DFT results

Compound	Space group	Functional	Result
VAu6Zn	P4/mmm	DFT-LDA	magnetic moment 0.0 μ_B/atom
MnZrGe	I4/mmm	r2SCAN meta-GGA	average DOS within approximately ±0.2 eV of the Fermi level 0.515 states/eV per atom; spin polarisation in the vicinity of the Fermi level -17.56 %; largest atomic spin magnetic moment 3.787 μB